First-principles data

Formula & Space group & Case & Method & Remark & Surface formation energy [J m-2] \\
\hline
BaAuZnIn & R3m & (11$\bar{2}$0) face, 6.8 Å thin film & r2SCAN & - & 0.6 \\
La4YGa5 & P4/mmm & (101) surface, 10.8 Å film & PET-OMat-S (machine-learned potential) & - & 1.0 \\
Fe2Co3Ni2 & R3m & (11-20) surface, 6.2 Å film & r²SCAN+rVV10 & doubtful: it includes the strain energy of another functional's geometry & 2.8 \\
V$_{3}$Zn$_{2}$N & P4$_{1}$32 & (001) face, 4.9 Å thin film & AM05 & doubtful: it includes the strain energy of another functional's geometry & 3.3 \\
alpha-Sr$_{2}$VO$_{4}$ & - & (100) face, 7.6 Å thin film & vdW-DF & doubtful: it includes the strain energy of another functional's geometry & 1.2 \\
K2YO6I & Fm-3m & (110) surface, 11.6 Å film & PBEsol & - & 1.2 \\
ScVAu$_{4}$ & P4/mmm & (101) face, 12.8 Å thin film & PBEsol & - & 1.9 \\
Y$_{4}$PtZn$_{2}$Al & R$\bar{3}$m & (11$\bar{2}$0) face, 12.4 Å thin film & r²SCAN+SOC & doubtful: it includes the strain energy of another functional's geometry & 1.1 \\
Mg4PdAl & I422 & (100) surface, 16.8 Å film & r²SCAN+rVV10 & doubtful: it includes the strain energy of another functional's geometry & 1.1 \\
YFeF$_{6}$ & Fm$\bar{3}$m & (001) face, 8.2 Å thin film & LDA+U & doubtful: it includes the strain energy of another functional's geometry & 0.7 \\
NbMo$_{2}$ & I4/mmm & (110) face, 6.7 Å thin film & PBEsol & - & 3.1 \\
MgAc$_{2}$O$_{4}$ & I4/mmm & (100) face, 9.8 Å thin film & PBEsol & - & 1.2 \\